Calculated properties

Hf2N2Se [P-3m1] by r²SCAN => volume 15.0 Å³/atom